[r2SCAN, Reuss's bound at 300 K] TiHfN (No. 109): bulk modulus in the Reuss approximation at T = 300 K from the r2SCAN meta-GGA = 179.6 GPa
[strained cells' levels (r2SCAN, without spin-orbit coupling)] LiSiS2 (No. 10): electron DP constant = 6.3 eV
[r²SCAN] LaZrSbO6 (P312): shear modulus of elasticity = 55 GPa, modulus of elasticity = 146 GPa
[AMSET without the carriers' screening of phonons (r2SCAN's bands fitted to HSE06's, with spin-orbit coupling)] Mg2HgZn2Se5 (C2), temperature: 900, bands: hse06, carriers: electrons, doping: 19: AMSET electron drift mobility at T = 900 K = 45 cm² V⁻¹ s⁻¹, electron drift mobility along the second-best axis at T = 900 K from AMSET = 46 cm² V⁻¹ s⁻¹, polar optical phonon (POP) fraction of intrinsic electron scattering at 900 K = 97 %, intrinsic electron–polar-phonon scattering rate at 900 K = 189.9 per ps, electron mobility at n = 10¹⁹ cm⁻³ and 900 K (AMSET) = 40 cm² V⁻¹ s⁻¹, AMSET n-type conductivity at 900 K for n = 10¹⁹ cm⁻³ = 65 S/cm
[r2SCAN, harmonic] Al3ZnY2 (No. 166): r2SCAN frequency of the lowest optical mode at Γ (negative values denote imaginary frequencies) = 124 cm-1, highest Γ-point phonon frequency without LO-TO splitting (r2SCAN) = 374 cm-1, minimum r2SCAN phonon frequency at cell-doubling zone-boundary points (negative if imaginary) = 100 cm-1, largest imaginary phonon frequency (r2SCAN, given as negative, 0 if none) = 0 cm-1, maximum phonon energy ħω_max (r²SCAN) = 374 cm-1, r2SCAN phonon frequency averaged over all modes = 187 cm-1
[Boltzmann equation in r2SCAN+U] popovite (Cu5O10As2): coherence fraction κ_C/κ_L at 300 K (r2SCAN+U, BTE) = 17.00 %, mean fractional linewidth ⟨Γ/ω⟩ at T = 300 K from the r2SCAN+U phonon Boltzmann equation = 3.90 %
[derived from AMSET without the carriers' screening of phonons (r2SCAN's bands fitted to HSE06's, with spin-orbit coupling), and from the phonons' Boltzmann equation (r2SCAN)] SnCaSr (No. 62): dimensionless figure of merit at 600 K, optimised over electron concentration, with the phonon thermal conductivity scaled from 300 K = 0.506
[r²SCAN] Tl2Mg4Ba (No. 136): formation energy per atom = -0.23 eV atom⁻¹
[isotropic Eliashberg theory in r2SCAN] Zn7Ta6 (No. 166): superconducting critical temperature T_c (isotropic Migdal–Eliashberg, r2SCAN) = 0.0 K
[phonons alone in r2SCAN, at 300 K] BiSc2Se (No. 166): r2SCAN electron mean free path at 300 K = 4.2 nm
[r²SCAN] CuHf2Si2 (No. 12): imaginary part of the interband dielectric function averaged over 800–2500 nm = 25.7, average C_abs/V of a small sphere in water (λ = 700–1350 nm) = 4.9 μm² per μm³, average C_abs/V of a small sphere in water (λ = 400–700 nm) = 13.1 μm² per μm³
[HSE] ZnMg2O3 (No. 164): lattice thermal conductivity along the most conductive direction at 300 K from the Boltzmann transport equation with HSE06 = 13.74 W/(m K)